Computed values

1. Si-H bond cleavage in SiH(CH₃)₂-H, a cluster model of H-rich SiC or SiCO, by aqueous HF₂⁻, 3 more waters included explicitly, 1 mol dm⁻³ etchant, proceeds directly with no adduct: r²SCAN-D4/SMD//B3LYP-D4 (remark: this method missed its lab check) Gibbs energy of the reactant complex relative to the separated reactants (25 °C) 28.2 kJ/mol, Gibbs energy of the transition state relative to the separated reactants (Si-F forms, Si-H breaks and H transfer, 25 °C) 77.5 kJ/mol, Gibbs energy of the product complex relative to the separated reactants (25 °C) -50.3 kJ/mol
2. aqueous cleavage of the Si-N bond of Si(OSi(OH)3)(OH)2-NHSiH3 (a cluster model of nitride with silica on it) by HF2⁻ with NH4⁺, associative mechanism, 3 additional explicit waters, preformed etchant complex at 1 mol/L: LC-ωPBE-D3(BJ)/SMD//B3LYP-D4 (remark: this method missed its lab check) Gibbs energy of the reactant complex relative to the separated reactants (25 °C) 11.5 kJ/mol, Gibbs energy of the first transition state relative to the separated reactants (Si-F forms, 25 °C) 44.1 kJ/mol, Gibbs energy of the intermediate relative to the separated reactants (adduct, 25 °C) -4.2 kJ/mol, Gibbs energy of the second transition state relative to the separated reactants (Si-N breaks, 25 °C) 2.5 kJ/mol, Gibbs energy of the product complex relative to the separated reactants (25 °C) -31.9 kJ/mol
3. SiF₃-Si(SiH₃)(GeH₃)₂ SiGe cluster model with its Si-Si bond oxidized by peroxyacetic acid in aqueous solution, microsolvated by 3 additional H2O, c(etchant) = 1 mol/L, oxidation in multiple steps: ωB97M-V/C-PCM//B3LYP-D4 (remark: this method missed its lab check) Gibbs energy of the reactant complex relative to the separated reactants (25 °C) 29.5 kJ/mol, Gibbs energy of the first transition state relative to the separated reactants (Si-O forms and H transfer, 25 °C) 45.0 kJ/mol, Gibbs energy of the intermediate relative to the separated reactants (adduct, 25 °C) 50.5 kJ/mol, Gibbs energy of the second transition state relative to the separated reactants (Si-O forms, Si-Si breaks, O-O breaks and H transfer, 25 °C) 49.8 kJ/mol, Gibbs energy of the product complex relative to the separated reactants (25 °C) -486.3 kJ/mol
4. the aqueous cleavage of the Si-O bond of Si(OSiH3)F2-OSiH3 (a cluster model of SiO2) by F⁻, 2 further explicit waters, etchant at 1 mol/L, associative path: ωB97M-V/SMD//B3LYP-D4 (remark: this method missed its lab check) Gibbs energy of the reactant complex relative to the separated reactants (25 °C) 32.7 kJ/mol, Gibbs energy of the first intermediate relative to the separated reactants (adduct, 25 °C) -27.0 kJ/mol, Gibbs energy of the second transition state relative to the separated reactants (Si-O forms, 25 °C) 0.1 kJ/mol, Gibbs energy of the second intermediate relative to the separated reactants (adduct, 25 °C) -2.4 kJ/mol, Gibbs energy of the third transition state relative to the separated reactants (2 H transfers, 25 °C) 37.7 kJ/mol, Gibbs energy of the third intermediate relative to the separated reactants (adduct, 25 °C) 21.4 kJ/mol
5. H₃O⁺-promoted hydrolysis of the Si–N bond of the Si3N4 model cluster SiF₃-NHSi(NH₂)₃ in water, extra explicit waters: 3, etchant: 1 M, mechanism: associative: LC-ωPBE-D3(BJ)/SMD//B3LYP-D4 (remark: this method missed its lab check) Gibbs energy of the reactant complex relative to the separated reactants (25 °C) -8.0 kJ/mol, Gibbs energy of the first transition state relative to the separated reactants (Si-O forms, 25 °C) -0.6 kJ/mol, Gibbs energy of the first intermediate relative to the separated reactants (adduct, 25 °C) -28.4 kJ/mol, Gibbs energy of the second intermediate relative to the separated reactants (adduct, 25 °C) -47.2 kJ/mol, Gibbs energy of the third transition state relative to the separated reactants (H transfer, 25 °C) -17.1 kJ/mol, Gibbs energy of the third intermediate relative to the separated reactants (adduct, 25 °C) -38.7 kJ/mol
6. aqueous oxidation of the Si-H bond of Si(CH3)3-H (a cluster model of hydrogen-rich SiC or SiCO) by HO2⁻, microsolvated by 3 additional H2O, c(etchant) = 1 mol/L, oxidation in multiple steps: r²SCAN-D4/SMD//B3LYP-D4 (remark: this method missed its lab check) Gibbs energy of the reactant complex relative to the separated reactants (25 °C) 18.7 kJ/mol, Gibbs energy of the first transition state relative to the separated reactants (Si-O forms and H transfer, 25 °C) 101.1 kJ/mol, Gibbs energy of the first intermediate relative to the separated reactants (adduct, 25 °C) 90.6 kJ/mol, Gibbs energy of the second transition state relative to the separated reactants (Si-H breaks, 25 °C) 94.6 kJ/mol, Gibbs energy of the second intermediate relative to the separated reactants (with the bond broken and a new group on the center, 25 °C) 26.8 kJ/mol, Gibbs energy of the third transition state relative to the separated reactants (H-O forms and O-O breaks, 25 °C) 72.0 kJ/mol
7. combined attack by H₃PO₄(aq) and H₃O⁺(aq) on the SiON model cluster Si(OSiH₃)₂(NH₂)-NHSiH₃ with rupture of the Si–N bond, associative mechanism, 3 additional explicit waters, preformed etchant complex at 1 mol/L: PBE0-D3(BJ)/SMD//B3LYP-D4 (remark: this method missed its lab check) Gibbs energy of the reactant complex relative to the separated reactants (25 °C) -16.6 kJ/mol, Gibbs energy of the first transition state relative to the separated reactants (Si-O forms, 25 °C) -1.8 kJ/mol, Gibbs energy of the first intermediate relative to the separated reactants (adduct, 25 °C) -19.8 kJ/mol, Gibbs energy of the second transition state relative to the separated reactants (H transfer, 25 °C) -17.1 kJ/mol, Gibbs energy of the second intermediate relative to the separated reactants (adduct, 25 °C) -41.9 kJ/mol, Gibbs energy of the third transition state relative to the separated reactants (Si-N breaks, 25 °C) -20.0 kJ/mol
8. the aqueous oxidation of the Si-Si bond of Si(NH2)3-SiH3 (a cluster model of silicon-rich nitride) by H2O2, 3 further explicit waters, etchant at 1 mol/L, multistep oxidation: ωB97M-V/SMD//B3LYP-D4 (remark: this method missed its lab check) Gibbs energy of the reactant complex relative to the separated reactants (25 °C) 15.0 kJ/mol, Gibbs energy of the first transition state relative to the separated reactants (Si-O forms, 25 °C) 48.1 kJ/mol, Gibbs energy of the intermediate relative to the separated reactants (adduct, 25 °C) -9.4 kJ/mol, Gibbs energy of the second transition state relative to the separated reactants (Si-O forms, Si-Si breaks and O-O breaks, 25 °C) 36.8 kJ/mol, Gibbs energy of the product complex relative to the separated reactants (25 °C) -579.4 kJ/mol
9. cleavage of the Si–N bond of the silicon nitride cluster model Si(NH₂)₃-NH₂ by H₃PO₄ in aqueous solution, cluster-continuum, 1 added explicit waters, etchant at 1 M, addition–elimination via an adduct: ωB97M-V/C-PCM//B3LYP-D4 (remark: this method missed its lab check) Gibbs energy of the reactant complex relative to the separated reactants (25 °C) -8.0 kJ/mol, Gibbs energy of the first transition state relative to the separated reactants (Si-O forms and H transfer, 25 °C) 15.3 kJ/mol, Gibbs energy of the intermediate relative to the separated reactants (adduct, 25 °C) -70.4 kJ/mol, Gibbs energy of the second transition state relative to the separated reactants (Si-N breaks, 25 °C) -43.0 kJ/mol, Gibbs energy of the product complex relative to the separated reactants (25 °C) -95.0 kJ/mol
10. aqueous-phase scission of the tin–oxygen bond in Sn(OH)₃-OSn(OH)₃ (a molecular model for SnO₂) by the H₂PO₄⁻ ion, microsolvated by 3 extra waters, 1 mol/L etchant, metal binds the entering ligand first: PBE0-D3(BJ)/SMD//B3LYP-D4 (remark: this method missed its lab check; includes the metal's uptake of water; the metal may hold too few waters; forms with a further bridge, which can be much lower, were left out) Gibbs energy of the reactant complex relative to the separated reactants (25 °C) -81.9 kJ/mol, Gibbs energy of the first transition state relative to the separated reactants (Sn-O forms, 25 °C) -71.8 kJ/mol, Gibbs energy of the intermediate relative to the separated reactants (with the bond whole and a new group other than water on the metal, 25 °C) -107.3 kJ/mol, Gibbs energy of the product complex relative to the separated reactants (25 °C) -75.5 kJ/mol
11. aqueous cleavage of the Si-H bond of Si(OSiH3)(SiH3)2-H (a cluster model of silicon's native oxide) by acid hydrolysis with H3O⁺, 3 more waters included explicitly, 1 mol dm⁻³ etchant, proceeds directly with no adduct: ωB97M-V/C-PCM//B3LYP-D4 (remark: this method missed its lab check; probably too high, as the hydronium must stay beside the bond) Gibbs energy of the reactant complex relative to the separated reactants (25 °C) 48.1 kJ/mol, Gibbs energy of the product complex relative to the separated reactants (25 °C) -20.8 kJ/mol
12. reaction in water in which H₂O₂, acting with HF, oxidizes the Ge–Si bond of GeH(SiH₃)(OH)-SiH₃ (a molecular model of SiGe), 3 additional explicit water molecules, 1 M preassociated etchant, stepwise oxidation: PBE0-D3(BJ)/SMD//B3LYP-D4 (remark: this method missed its lab check) Gibbs energy of the reactant complex relative to the separated reactants (25 °C) 12.9 kJ/mol, Gibbs energy of the first transition state relative to the separated reactants (Si-F forms and 2 H transfers, 25 °C) 64.3 kJ/mol, Gibbs energy of the intermediate relative to the separated reactants (with the bond whole, 25 °C) 25.7 kJ/mol, Gibbs energy of the second transition state relative to the separated reactants (Ge-O forms, Si-O forms, Ge-Si breaks, O-O breaks and 2 H transfers, 25 °C) 77.9 kJ/mol, Gibbs energy of the product complex relative to the separated reactants (25 °C) -422.0 kJ/mol
13. the aqueous oxidation of the Ge-Ge bond of GeH2(GeH3)-GeH3 (a cluster model of germanium) by H2O2, 2 further explicit waters, etchant at 1 mol/L, one-step oxidation: LC-ωPBE-D3(BJ)/SMD//B3LYP-D4 (remark: this method missed its lab check) Gibbs energy of the reactant complex relative to the separated reactants (25 °C) 25.2 kJ/mol, Gibbs energy of the transition state relative to the separated reactants (2 Ge-O bonds form, Ge-Ge breaks and O-O breaks, 25 °C) 189.7 kJ/mol, Gibbs energy of the product complex relative to the separated reactants (25 °C) -330.6 kJ/mol
14. the aqueous oxidation of the Si-Ge bond of Si(GeH3)(OH)2-GeH3 (a cluster model of SiGe) by HO2⁻, no further explicit waters, etchant at 1 mol/L, multistep oxidation: LC-ωPBE-D3(BJ)/SMD//B3LYP-D4 (remark: this method missed its lab check; with so few waters the separated reactants lie too high, so the etchant seems too reactive) Gibbs energy of the reactant complex relative to the separated reactants (25 °C) -23.9 kJ/mol, Gibbs energy of the first transition state relative to the separated reactants (Si-O forms and H transfer, 25 °C) 11.4 kJ/mol, Gibbs energy of the intermediate relative to the separated reactants (adduct, 25 °C) -26.2 kJ/mol, Gibbs energy of the second transition state relative to the separated reactants (Ge-O forms, Si-Ge breaks, O-O breaks and H transfer, 25 °C) 10.1 kJ/mol, Gibbs energy of the product complex relative to the separated reactants (25 °C) -489.8 kJ/mol
15. H₃PO₄-assisted hydrolysis of the Si–O bond in the SiO₂ cluster model SiF₃-OSi(OSiH₃)₃ in aqueous solution, extra explicit waters: 3, etchant: 1 M, mechanism: associative: ωB97M-V/SMD//B3LYP-D4 (remark: this method missed its lab check) Gibbs energy of the reactant complex relative to the separated reactants (25 °C) 18.3 kJ/mol, Gibbs energy of the first intermediate relative to the separated reactants (adduct, 25 °C) 4.3 kJ/mol, Gibbs energy of the second transition state relative to the separated reactants (H transfer, 25 °C) 16.1 kJ/mol, Gibbs energy of the second intermediate relative to the separated reactants (adduct, 25 °C) 0.5 kJ/mol, Gibbs energy of the fourth transition state relative to the separated reactants (Si-O breaks, 25 °C) 31.2 kJ/mol, Gibbs energy of the product complex relative to the separated reactants (25 °C) 28.6 kJ/mol
16. the aqueous cleavage of the Si-O bond of Si(OH)F2-OSiH3 (a cluster model of SiO2) by two HF, 3 further explicit waters, etchant at 1 mol/L, its parts already together, associative path: LC-ωPBE-D3(BJ)/SMD//B3LYP-D4 (remark: this method missed its lab check) Gibbs energy of the reactant complex relative to the separated reactants (25 °C) 26.1 kJ/mol